Relaxed structures from a DFT study of these cases:
- an S vacancy with added 2 F near the interface of amorphous Al2O3 on monolayer MoS2
- an S vacancy near the interface of amorphous Al2O3 on monolayer MoS2

They can include metastable forms and reference structures, such as a clean host or a free molecule. Learned potentials proposed many of the starting structures, and made any amorphous part.

A periodic cell (Al60F2H8Mo16O94S31, charge -4), relaxed in r2SCAN+rVV10:
211
Lattice="12.6898 0 0 0 10.9897 0 0 0 19.6064" pbc="T T T"
S 5.172 10.372 1.308
S 3.527 2.101 1.371
S 6.708 2.131 1.39
S 1.864 4.806 1.421
S 5.066 4.902 1.446
S 3.503 7.527 1.403
S 0.327 7.569 1.407
S 6.744 7.593 1.364
S 8.294 10.346 1.431
S 1.906 10.361 1.353
S 0.262 2.108 1.503
S 9.857 2.128 1.452
S 8.262 4.872 1.452
S 11.418 4.865 1.46
S 9.854 7.603 1.474
S 11.402 10.335 1.465
Mo 3.556 9.456 2.762
Mo 1.938 1.185 2.93
Mo 5.116 1.179 2.913
Mo 6.691 9.399 2.947
Mo 8.269 1.201 2.977
Mo 11.408 1.164 3.024
Mo 0.296 3.928 3.026
Mo 3.457 3.885 2.957
Mo 6.669 3.935 2.972
Mo 9.84 3.96 3.016
Mo 1.865 6.613 2.981
Mo 8.242 6.71 3.017
Mo 11.46 6.704 3.02
Mo 5.19 6.813 2.956
Mo 0.345 9.408 2.962
Mo 9.85 9.435 3.026
F 3.437 7.013 4.301
S 2.024 10.277 4.398
S 5.051 10.285 4.447
S 3.533 2.054 4.487
S 6.653 2.092 4.521
S 1.899 4.801 4.542
S 5.066 4.897 4.466
S 8.231 10.353 4.538
S 0.354 2.05 4.553
S 9.828 2.112 4.558
S 8.227 4.855 4.557
S 11.423 4.877 4.573
S 0.391 7.615 4.573
S 9.85 7.603 4.58
S 6.671 7.654 4.629
S 11.469 10.318 4.566
F 3.309 8.676 6.278
H 2.231 10.886 6.425
H 8.36 7.037 6.779
H 8.975 1.543 6.892
H 3.231 2.238 7.289
O 11.473 3.398 7.314
O 2.279 2.546 7.414
O 2.318 10.894 7.402
O 9.423 1.458 7.741
O 8.564 6.856 7.714
O 12.373 0.541 7.849
O 4.779 1.988 7.828
O 11.716 6.448 7.764
O 0.834 8.778 7.843
O 10.635 9.05 7.777
Al 2.703 9.128 7.768
Al 11.183 1.881 8.017
O 6.734 4.48 8.022
O 3.944 4.727 8.119
O 1.135 5.235 8.138
Al 12.076 4.747 8.162
Al 10.299 7.433 8.202
Al 1.358 1.209 8.265
Al 12.113 9.767 8.251
Al 5.335 3.549 8.412
Al 0.842 7.041 8.375
O 4.676 9.835 8.376
Al 2.311 3.991 8.462
O 2.733 7.442 8.479
Al 7.18 6.013 8.587
O 5.671 7.06 8.593
Al 5.248 0.534 8.667
Al 4.024 6.342 8.806
O 6.911 1.008 9.14
O 0.576 2.642 9.287
Al 5.592 8.673 9.337
Al 8.658 1.342 9.381
O 2.287 0.897 9.754
O 10.76 1.837 9.772
O 11.639 4.621 9.901
O 10.145 7.045 9.903
O 2.779 3.665 10.139
O 0.244 7.197 10.066
O 12.137 9.84 10.067
O 5.374 3.394 10.23
O 6.97 9.26 10.214
O 9.396 10.901 10.152
O 7.621 6.091 10.314
O 4.894 0.505 10.471
O 8.09 2.474 10.646
O 3.753 6.131 10.566
O 2.274 9.403 10.637
Al 1.769 2.344 10.662
Al 11.894 2.964 10.665
Al 11.149 0.168 10.775
Al 6.255 1.86 10.845
Al 11.559 6.199 10.751
O 4.758 8.519 10.877
Al 3.2 10.939 10.94
Al 0.614 8.708 11.004
Al 4.062 4.433 11.14
Al 8.28 9.99 11.089
Al 8.974 6.997 11.304
O 12.545 1.091 11.414
Al 3.328 7.687 11.529
O 0.635 3.207 11.845
Al 6.866 5.503 11.792
O 9.206 8.693 11.81
Al 5.725 9.832 11.761
O 7.121 0.067 12.01
Al 8.896 3.02 12.076
O 10.641 3.319 12.051
O 10.241 6.024 12.093
O 2.632 1.578 12.167
O 12.563 5.579 12.318
O 1.706 7.707 12.256
O 5.344 4.906 12.373
O 12.036 8.313 12.399
O 4.065 10.297 12.458
O 10.601 10.716 12.505
O 5.915 2.196 12.626
O 2.917 4.32 12.649
O 7.751 4.211 12.671
O 7.793 6.683 12.737
Al 0.753 1.509 12.892
Al 10.525 9.012 13.026
Al 1.06 4.352 13.14
Al 10.993 4.753 13.092
O 8.841 1.712 13.226
Al 0.416 7.038 13.217
O 4.02 7.14 13.229
O 6.313 8.905 13.193
Al 7.11 1.158 13.63
Al 10.347 0.959 13.713
Al 3.237 2.642 13.662
Al 6.087 3.729 13.748
O 1.422 10.928 13.699
Al 3.179 10.748 13.842
Al 3.474 5.575 13.95
O 12.03 1.446 14.103
Al 8.185 5.606 14.088
Al 4.961 8.313 14.141
O 1.507 2.765 14.169
O 1.579 5.758 14.223
O 9.684 4.627 14.32
O 12.215 4.22 14.355
O 4.338 3.818 14.549
O 9.466 8.592 14.46
O 3.767 1.198 14.652
O 6.894 2.517 14.837
O 6.634 5.161 14.791
O 12.077 7.024 14.755
Al 7.528 9.057 14.757
O 6.969 10.817 14.816
O 3.735 9.441 14.916
O 11.729 9.659 14.978
Al 0.319 10.819 15.062
O 9.797 0.342 15.22
Al 12.62 2.7 15.42
O 6.064 8.171 15.499
Al 0.094 5.506 15.718
O 3.796 5.943 15.688
O 8.554 6.446 15.699
Al 10.214 6.986 15.803
O 1.252 9.452 16.039
Al 10.06 9.699 16.036
Al 9.926 4.217 16.065
Al 12.577 8.282 16.055
O 0.568 1.15 16.237
O 10.831 2.695 16.266
Al 4.117 1.31 16.401
Al 4.297 4.338 16.418
O 8.275 9.528 16.435
O 0.695 3.985 16.543
O 11.045 5.519 16.456
Al 2.951 9.436 16.488
Al 7.006 2.652 16.608
Al 7.105 5.391 16.57
Al 9.864 1.277 16.708
O 1.007 6.864 16.683
Al 7.09 10.905 16.67
O 3.347 2.828 16.788
O 8.341 4.019 16.789
O 10.918 8.237 16.803
O 5.763 1.212 16.886
O 5.885 4.003 17.011
Al 2.737 6.559 17.001
O 8.173 1.344 17.148
O 3.035 0.083 17.191
Al 5.627 7.991 17.196
O 3.695 8.062 17.309
O 10.561 10.862 17.497
Al 2.014 3.63 17.628
O 6.369 6.549 17.638
Al 1.388 0.646 17.697
O 5.98 9.691 17.71
O 2.997 5.05 17.844
H 11.378 10.701 18.021
O 0.314 10.494 18.404
H 5.637 10.046 18.549
O 1.515 2.207 18.559
H 0.464 10.149 19.292
H 0.977 2.25 19.404

A periodic cell (Al60F2H8Mo16O94S31, charge -4), relaxed in r2SCAN+rVV10:
211
Lattice="12.6898 0 0 0 10.9897 0 0 0 19.6064" pbc="T T T"
S 5.344 9.885 1.441
S 3.714 1.633 1.493
S 6.892 1.654 1.508
S 10.064 1.663 1.543
S 11.639 4.402 1.547
S 0.558 7.108 1.524
S 3.71 7.062 1.508
S 6.947 7.117 1.483
S 2.093 9.896 1.451
S 8.49 9.887 1.524
S 0.506 1.642 1.596
S 2.091 4.389 1.556
S 5.274 4.445 1.568
S 8.465 4.402 1.552
S 10.062 7.137 1.566
S 11.615 9.869 1.556
Mo 3.698 8.956 2.897
Mo 5.297 0.706 3.036
Mo 2.142 0.704 3.058
Mo 8.475 0.732 3.079
Mo 11.627 0.709 3.108
Mo 3.666 3.427 3.082
Mo 0.508 3.468 3.124
Mo 6.88 3.468 3.082
Mo 10.053 3.497 3.107
Mo 2.116 6.195 3.115
Mo 8.461 6.233 3.119
Mo 11.669 6.239 3.109
Mo 5.382 6.373 3.067
Mo 6.912 8.928 3.056
Mo 0.555 8.957 3.068
Mo 10.051 8.978 3.113
S 3.727 1.589 4.616
S 6.858 1.619 4.631
S 10.052 1.648 4.647
S 2.103 4.359 4.649
S 5.277 4.444 4.575
S 11.635 4.424 4.65
F 3.631 6.579 4.568
S 2.211 9.774 4.569
S 5.244 9.793 4.551
S 8.446 9.891 4.642
S 0.552 1.595 4.66
S 8.447 4.383 4.662
S 10.065 7.148 4.667
S 0.586 7.159 4.684
S 6.889 7.193 4.732
S 11.666 9.867 4.654
H 2.027 10.742 6.547
H 8.137 7.172 6.779
H 8.807 1.183 7.035
O 11.352 3.341 7.293
H 3.248 2.175 7.382
O 2.287 2.455 7.503
O 2.087 10.764 7.519
O 11.51 6.382 7.711
O 8.411 6.936 7.69
O 9.332 1.418 7.805
O 4.877 2.059 7.778
O 0.481 8.688 7.771
O 10.403 9.076 7.752
O 12.267 0.54 7.883
O 6.203 10.131 7.872
Al 11.067 1.839 7.984
O 6.648 4.618 7.97
Al 11.896 4.689 8.147
O 3.821 4.773 8.074
O 0.942 5.12 8.079
O 2.434 7.274 8.145
Al 10.123 7.441 8.15
Al 0.588 6.918 8.223
Al 2.18 9.063 8.218
F 3.936 9.243 8.206
Al 11.868 9.789 8.233
Al 5.268 3.667 8.336
Al 1.282 1.189 8.374
Al 5.679 0.656 8.477
Al 2.208 3.971 8.466
O 5.552 7.183 8.529
Al 7.038 6.144 8.589
Al 3.9 6.447 8.655
Al 5.643 8.955 9.033
O 7.002 1.452 9.318
O 0.576 2.637 9.347
Al 8.774 1.577 9.531
O 10.694 1.93 9.765
O 2.256 0.871 9.878
O 11.525 4.621 9.896
O 10.036 7.096 9.867
O 0.097 7.174 9.968
O 1.993 9.341 10.003
O 11.979 9.897 10.048
O 4.918 0.145 10.064
O 2.756 3.691 10.143
O 5.352 3.61 10.181
O 9.326 0.046 10.254
O 7.522 6.218 10.313
O 3.675 6.21 10.449
O 6.894 9.189 10.359
Al 3.29 10.54 10.481
O 4.483 8.735 10.632
Al 1.809 2.356 10.744
O 8.24 2.836 10.717
Al 11.876 3.002 10.697
Al 11.432 6.218 10.701
Al 11.072 0.237 10.834
Al 6.455 2.327 10.808
Al 0.462 8.703 10.846
Al 4.004 4.544 11.097
Al 8.195 10.067 11.117
Al 8.893 7.144 11.285
O 12.441 1.218 11.45
Al 3.369 7.644 11.485
Al 5.644 9.986 11.558
Al 6.78 5.699 11.801
O 9.214 8.816 11.828
O 0.606 3.322 11.863
O 7.063 0.217 11.975
O 10.669 3.446 12.144
O 10.146 6.114 12.064
O 1.696 7.918 12.061
Al 8.922 3.285 12.228
O 3.856 10.421 12.216
O 2.557 1.787 12.349
O 5.258 5.072 12.345
O 12.508 5.729 12.287
O 12.019 8.441 12.354
O 5.923 2.395 12.537
O 2.853 4.497 12.626
O 10.559 10.843 12.568
O 7.659 4.413 12.713
O 7.711 6.877 12.744
Al 0.656 1.702 12.932
Al 1.004 4.529 13.124
Al 10.963 4.938 13.117
Al 0.435 7.206 13.148
O 6.155 9.118 13.091
Al 10.528 9.135 13.064
O 3.983 7.283 13.171
O 8.784 1.884 13.252
Al 3.057 0.112 13.575
Al 7.044 1.303 13.562
O 1.288 0.134 13.702
Al 10.285 1.12 13.727
Al 3.124 2.866 13.716
Al 6.017 3.898 13.734
Al 3.441 5.73 13.925
Al 4.816 8.58 14.05
O 11.942 1.653 14.142
Al 8.085 5.778 14.087
O 1.563 5.993 14.126
O 1.411 3.005 14.25
O 9.596 4.783 14.299
O 12.157 4.447 14.391
O 4.272 4.015 14.537
O 9.426 8.671 14.474
O 3.728 1.399 14.605
O 12.058 7.208 14.698
Al 7.412 9.223 14.698
O 3.584 9.714 14.731
O 6.792 2.663 14.803
O 6.53 5.33 14.786
O 6.903 10.98 14.771
O 11.637 9.827 14.927
Al 0.219 0.02 15.075
O 9.733 0.514 15.24
O 5.926 8.382 15.412
Al 12.546 2.905 15.454
Al 12.659 5.706 15.738
O 3.713 6.122 15.662
O 8.432 6.597 15.708
Al 10.063 7.215 15.778
Al 12.494 8.449 16.003
O 1.134 9.649 16.04
Al 9.987 9.877 16.032
Al 9.827 4.409 16.057
O 0.466 1.337 16.272
O 10.744 2.896 16.287
Al 2.86 9.668 16.333
Al 4.045 1.5 16.35
Al 4.216 4.534 16.418
O 10.92 5.745 16.42
O 8.193 9.68 16.383
Al 7.014 0.083 16.627
Al 6.919 2.811 16.576
O 0.591 4.197 16.594
Al 6.998 5.557 16.558
Al 9.796 1.462 16.719
O 0.918 7.043 16.662
O 3.26 3.021 16.76
O 8.243 4.182 16.77
O 10.849 8.42 16.783
O 5.687 1.378 16.855
O 5.798 4.162 17.004
Al 2.651 6.759 16.955
O 2.965 0.274 17.123
O 8.095 1.505 17.129
Al 5.502 8.179 17.107
O 3.591 8.29 17.184
O 10.512 0.051 17.498
Al 1.943 3.831 17.639
O 6.221 6.734 17.576
Al 1.345 0.839 17.698
O 5.911 9.852 17.662
O 2.924 5.26 17.83
H 11.283 10.875 18.078
H 5.606 10.164 18.53
O 0.325 10.725 18.517
O 1.502 2.396 18.586
H 0.56 10.291 19.345
H 1.075 2.357 19.481

A periodic cell (Al60F2H8Mo16O94S31, charge -4), relaxed in r2SCAN+rVV10:
211
Lattice="12.6898 0 0 0 10.9897 0 0 0 19.6064" pbc="T T T"
S 3.741 7.216 1.359
S 5.378 9.97 1.432
S 3.725 1.711 1.524
S 6.916 1.704 1.546
S 2.094 9.967 1.458
S 0.517 1.701 1.626
S 10.066 1.681 1.576
S 8.485 4.436 1.596
S 11.651 4.436 1.585
S 2.119 4.475 1.596
S 5.324 4.473 1.598
S 0.638 7.1 1.613
S 6.81 7.085 1.639
S 10.052 7.171 1.571
S 8.487 9.9 1.555
S 11.621 9.893 1.583
Mo 3.743 9.037 2.851
Mo 8.471 0.746 3.112
Mo 11.646 0.739 3.135
Mo 2.145 0.76 3.081
Mo 5.315 0.764 3.062
Mo 3.725 3.51 3.114
Mo 6.924 3.493 3.14
Mo 10.07 3.516 3.143
Mo 2.405 6.309 3.139
Mo 11.636 6.264 3.132
Mo 0.574 8.998 3.082
Mo 6.868 9.007 3.077
Mo 10.055 8.99 3.141
Mo 0.522 3.517 3.154
Mo 5.042 6.291 3.155
Mo 8.5 6.25 3.157
S 3.733 1.656 4.632
S 0.665 7.151 4.645
S 2.236 9.821 4.559
S 5.231 9.853 4.567
S 0.566 1.648 4.686
S 6.877 1.641 4.675
S 10.064 1.659 4.676
S 2.149 4.421 4.698
S 5.303 4.396 4.704
S 8.481 4.419 4.71
S 11.654 4.461 4.677
S 6.784 7.161 4.662
S 10.07 7.186 4.723
S 8.438 9.9 4.67
S 11.684 9.888 4.674
F 3.716 6.704 4.829
H 2.037 10.734 6.552
H 8.141 7.146 6.774
H 8.801 1.123 7.051
O 11.345 3.324 7.295
H 3.247 2.158 7.392
O 2.286 2.437 7.514
O 2.084 10.75 7.525
O 11.507 6.367 7.711
O 8.405 6.923 7.686
O 9.325 1.397 7.809
O 4.876 2.045 7.784
O 0.475 8.675 7.771
O 10.398 9.065 7.754
O 12.263 0.526 7.885
O 6.202 10.119 7.873
Al 11.06 1.821 7.984
O 6.648 4.606 7.968
Al 11.893 4.674 8.147
O 3.818 4.761 8.075
O 0.937 5.104 8.082
O 2.428 7.26 8.147
Al 10.12 7.428 8.146
Al 0.584 6.903 8.222
Al 2.175 9.047 8.219
F 3.933 9.227 8.206
Al 11.864 9.775 8.235
Al 5.265 3.657 8.33
Al 1.277 1.174 8.381
Al 5.677 0.642 8.483
Al 2.207 3.958 8.466
O 5.548 7.172 8.531
Al 7.032 6.132 8.59
Al 3.896 6.436 8.652
Al 5.638 8.945 9.035
O 6.998 1.439 9.327
O 0.57 2.621 9.352
Al 8.77 1.563 9.537
O 10.689 1.915 9.766
O 2.251 0.855 9.885
O 11.52 4.606 9.896
O 10.03 7.081 9.863
O 0.09 7.161 9.968
O 1.988 9.325 10.004
O 11.974 9.883 10.05
O 4.914 0.121 10.062
O 2.753 3.677 10.144
O 5.35 3.608 10.178
O 9.32 0.033 10.258
O 7.518 6.206 10.312
O 3.669 6.198 10.447
O 6.889 9.174 10.362
Al 3.286 10.522 10.484
O 4.477 8.721 10.636
Al 1.806 2.342 10.747
O 8.24 2.831 10.715
Al 11.872 2.987 10.698
Al 11.426 6.203 10.698
Al 11.066 0.223 10.836
Al 6.455 2.333 10.805
Al 0.456 8.689 10.846
Al 3.998 4.534 11.097
Al 8.191 10.051 11.121
Al 8.889 7.131 11.284
O 12.434 1.204 11.454
Al 3.363 7.629 11.486
Al 5.64 9.97 11.562
Al 6.774 5.689 11.801
O 9.212 8.8 11.828
O 0.602 3.308 11.865
O 7.061 0.195 11.984
O 10.666 3.432 12.146
O 10.14 6.098 12.06
O 1.69 7.903 12.062
Al 8.918 3.275 12.23
O 3.853 10.41 12.219
O 5.253 5.061 12.346
O 12.502 5.716 12.288
O 2.553 1.775 12.353
O 12.014 8.429 12.356
O 5.922 2.384 12.532
O 2.846 4.486 12.627
O 10.553 10.83 12.57
O 7.653 4.402 12.712
O 7.707 6.865 12.744
Al 0.65 1.689 12.934
Al 0.999 4.517 13.125
Al 10.959 4.925 13.116
Al 0.428 7.194 13.149
O 6.148 9.1 13.095
Al 10.524 9.123 13.067
O 3.975 7.27 13.174
O 8.779 1.873 13.251
Al 3.051 0.101 13.576
Al 7.039 1.289 13.56
O 1.282 0.122 13.707
Al 10.28 1.109 13.726
Al 3.118 2.854 13.719
Al 6.012 3.886 13.733
Al 3.433 5.718 13.928
O 11.937 1.64 14.145
Al 8.08 5.766 14.087
O 1.555 5.98 14.13
Al 4.807 8.567 14.055
O 1.406 2.994 14.252
O 9.59 4.77 14.297
O 12.151 4.434 14.392
O 4.267 4.004 14.537
O 9.421 8.66 14.476
O 3.723 1.387 14.607
O 12.05 7.196 14.699
Al 7.402 9.211 14.699
O 3.575 9.702 14.734
O 6.784 2.65 14.801
O 6.525 5.318 14.787
O 6.894 10.968 14.773
O 11.632 9.815 14.927
Al 0.212 0.011 15.079
O 9.726 0.501 15.238
O 5.917 8.37 15.416
Al 12.54 2.895 15.455
Al 12.655 5.695 15.737
O 3.707 6.11 15.664
O 8.429 6.583 15.707
Al 10.059 7.203 15.777
Al 12.488 8.438 16.004
O 1.125 9.641 16.05
Al 9.979 9.865 16.032
Al 9.822 4.398 16.056
O 0.46 1.329 16.276
O 10.737 2.885 16.287
Al 2.853 9.657 16.336
Al 4.038 1.488 16.352
Al 4.212 4.522 16.418
O 10.916 5.732 16.42
O 8.186 9.668 16.383
Al 7.007 0.071 16.626
Al 6.913 2.8 16.574
O 0.585 4.186 16.595
Al 6.994 5.545 16.559
Al 9.788 1.45 16.717
O 0.914 7.033 16.662
O 3.254 3.01 16.758
O 8.237 4.17 16.768
O 10.843 8.409 16.783
O 5.68 1.366 16.857
O 5.793 4.15 17.005
Al 2.645 6.748 16.959
O 2.958 0.264 17.128
O 8.088 1.494 17.128
Al 5.495 8.167 17.112
O 3.585 8.279 17.185
O 10.503 0.04 17.498
Al 1.939 3.821 17.637
O 6.219 6.723 17.578
Al 1.338 0.832 17.703
O 5.905 9.841 17.664
O 2.919 5.248 17.831
H 11.279 10.869 18.075
H 5.599 10.158 18.529
O 0.307 10.73 18.524
O 1.504 2.389 18.592
H 0.524 10.3 19.358
H 1.092 2.352 19.495

A periodic cell (Al60F2H8Mo16O94S31, charge -4), relaxed in r2SCAN+rVV10:
211
Lattice="12.6898 0 0 0 10.9897 0 0 0 19.6064" pbc="T T T"
S 9.987 7.311 1.448
S 3.638 1.812 1.535
S 6.837 1.818 1.497
S 10.008 1.774 1.501
S 5.232 4.523 1.521
S 8.396 4.533 1.492
S 11.595 4.52 1.503
S 2.08 10.027 1.52
S 5.241 10.021 1.529
S 8.413 10.042 1.486
S 11.586 9.998 1.547
S 0.484 1.752 1.599
S 0.588 7.208 1.646
S 3.655 7.263 1.638
S 6.779 7.278 1.563
S 2.034 4.638 1.68
Mo 9.99 3.619 3.047
Mo 8.449 6.373 3.029
Mo 11.495 6.369 3.038
Mo 2.071 0.827 3.116
Mo 11.577 0.842 3.093
Mo 5.261 0.91 3.05
Mo 8.416 0.873 3.055
Mo 0.421 3.553 3.12
Mo 3.67 3.616 3.124
Mo 6.808 3.624 3.082
Mo 5.226 6.258 3.13
Mo 0.483 9.111 3.109
Mo 3.597 9.137 3.106
Mo 9.978 9.114 3.069
Mo 6.884 9.154 3.081
Mo 2.199 6.461 3.352
F 4.468 7.746 4.484
S 3.675 1.764 4.636
S 6.843 1.799 4.629
S 9.989 1.799 4.614
S 8.42 4.545 4.609
S 11.546 4.565 4.594
S 6.905 7.256 4.602
S 9.975 7.293 4.63
S 11.568 10.01 4.648
S 5.268 10.102 4.591
S 8.435 10.058 4.644
S 0.466 1.728 4.683
S 2.011 4.444 4.685
S 5.215 4.508 4.732
S 0.325 7.27 4.658
S 2.053 9.956 4.694
F 2.662 6.804 5.409
H 2.032 10.688 6.577
H 8.307 6.996 6.742
H 8.851 1.524 6.897
H 3.124 2.28 7.238
O 11.361 3.463 7.335
O 2.192 2.612 7.398
O 2.212 10.911 7.525
O 9.306 1.502 7.748
O 8.505 6.889 7.694
O 4.716 2.042 7.83
O 11.645 6.507 7.751
O 10.508 9.114 7.766
O 12.264 0.618 7.857
O 0.711 8.867 7.92
Al 11.056 1.941 7.999
O 6.697 4.536 8.069
O 3.921 4.812 8.056
O 1.071 5.306 8.093
Al 12.011 4.801 8.152
Al 10.217 7.486 8.172
Al 11.967 9.853 8.236
Al 1.246 1.315 8.263
Al 0.742 7.1 8.268
Al 5.285 3.604 8.379
Al 2.294 4.103 8.363
O 2.708 7.576 8.388
O 4.555 9.905 8.438
Al 2.454 9.364 8.459
Al 7.136 6.082 8.59
O 5.634 7.148 8.576
Al 5.178 0.604 8.682
Al 3.979 6.437 8.71
O 6.838 1.064 9.171
O 0.456 2.713 9.288
Al 8.587 1.411 9.401
Al 5.518 8.735 9.355
O 2.275 1.105 9.72
O 10.641 1.91 9.771
O 11.572 4.702 9.895
O 10.094 7.134 9.892
O 0.211 7.261 10.013
O 2.69 3.821 10.074
O 12.013 9.92 10.055
O 5.286 3.417 10.206
O 9.299 10.966 10.185
O 7.579 6.188 10.318
O 6.868 9.327 10.27
O 2.128 9.649 10.254
O 4.84 0.559 10.504
O 3.764 6.166 10.498
Al 1.698 2.512 10.622
Al 11.806 3.034 10.645
O 8.015 2.552 10.662
Al 11.524 6.287 10.721
Al 11.049 0.244 10.787
Al 3.111 0.142 10.936
Al 6.201 1.927 10.851
O 4.629 8.588 10.875
Al 0.548 8.801 10.895
Al 4.031 4.468 11.093
Al 8.197 10.052 11.136
Al 8.943 7.092 11.307
O 12.443 1.176 11.412
Al 3.418 7.551 11.598
O 0.563 3.295 11.831
Al 6.834 5.585 11.79
O 9.169 8.778 11.847
Al 5.603 9.938 11.754
O 7.037 0.147 12.035
O 10.583 3.425 12.049
O 2.562 1.676 12.125
Al 8.845 3.102 12.078
O 10.228 6.144 12.092
O 1.757 7.899 12.119
O 5.309 4.967 12.333
O 12.564 5.695 12.278
O 12.061 8.428 12.359
O 3.885 10.353 12.412
O 10.542 10.794 12.527
O 5.845 2.273 12.632
O 2.895 4.365 12.608
O 7.706 4.293 12.678
O 7.748 6.769 12.743
Al 0.681 1.61 12.866
Al 1.027 4.448 13.107
Al 10.96 4.866 13.08
Al 0.47 7.16 13.144
Al 10.54 9.089 13.053
O 8.79 1.791 13.224
O 6.191 9.002 13.194
O 4.021 7.138 13.264
Al 7.057 1.234 13.635
Al 3.191 2.706 13.637
O 1.349 0.042 13.685
Al 10.297 1.048 13.721
Al 6.037 3.804 13.739
Al 3.093 10.802 13.852
Al 3.459 5.577 13.981
O 11.976 1.556 14.105
O 1.463 2.858 14.147
Al 8.123 5.685 14.093
O 1.603 5.864 14.141
Al 4.902 8.367 14.183
O 12.191 4.341 14.333
O 9.641 4.737 14.305
O 4.281 3.893 14.544
O 9.454 8.612 14.484
O 3.715 1.26 14.632
O 12.143 7.146 14.69
O 6.845 2.596 14.832
O 6.564 5.24 14.782
Al 7.478 9.137 14.78
O 6.94 10.891 14.826
O 3.651 9.486 14.911
O 11.672 9.759 14.918
Al 0.255 10.933 15.061
O 9.757 0.446 15.238
Al 12.585 2.812 15.412
O 6.017 8.273 15.529
Al 0.045 5.627 15.692
O 3.753 6.01 15.71
O 8.459 6.527 15.715
Al 10.091 7.134 15.798
Al 12.547 8.362 16.011
O 1.183 9.565 16.032
Al 10.046 9.812 16.043
Al 9.88 4.334 16.05
O 0.521 1.257 16.244
O 10.791 2.815 16.26
Al 4.072 1.398 16.389
O 10.987 5.669 16.391
O 8.259 9.61 16.434
O 0.657 4.103 16.524
Al 4.243 4.42 16.465
Al 2.88 9.523 16.505
Al 6.966 2.727 16.604
Al 7.04 5.466 16.572
Al 9.836 1.392 16.725
O 0.983 6.955 16.666
Al 7.059 10.984 16.691
O 3.285 2.911 16.784
O 8.295 4.102 16.765
O 10.9 8.342 16.776
O 5.722 1.285 16.867
O 5.84 4.068 17.011
Al 2.699 6.641 17.022
O 2.989 0.178 17.171
O 8.138 1.427 17.157
Al 5.576 8.079 17.233
O 3.646 8.154 17.316
O 10.581 10.974 17.478
Al 1.953 3.727 17.644
O 6.285 6.612 17.636
Al 1.354 0.764 17.711
O 5.974 9.765 17.757
O 2.956 5.131 17.865
H 11.341 10.798 18.074
O 0.358 10.593 18.477
O 1.466 2.32 18.584
H 5.71 10.063 18.648
H 0.518 10.263 19.37
H 1.064 2.272 19.509
